Simulation summary

DFT (r2SCAN) predicts that Hf2Ni2Si3 (Cmcm) has a formation energy of -0.76 eV/atom.
DFT (r2SCAN) gives DyUN<sub>2</sub> (R-3m) a shear modulus of 110 GPa and a Young's modulus of 274 GPa.